| formula | symmetry | theory | result |
|---|---|---|---|
| K2AgAuS2 | C2/m, monoclinic | r2SCAN+rVV10 | electron DOS mass mde 0.76 mₑ; effective density of states in the conduction band at room temperature 1.7e+19 cm^-3; E_CB2 − E_CB1 0.07 eV; effective hole mass 1.2 mₑ; density of states effective mass of holes 1.3 mₑ; effective density of states in the valence band at room temperature 3.7e+19 cm^-3 |
| Y2NiRhO6 | C2/m, monoclinic | r2SCAN+U | electron DOS mass mde 5.9 mₑ; effective density of states in the conduction band at room temperature 3.6e+20 cm^-3; energy of the next same-spin conduction band above the lowest conduction band 2.02 eV; effective hole mass 4.7 mₑ; density of states effective mass of holes 4.3 mₑ; effective density of states in the valence band at room temperature 2.2e+20 cm^-3 |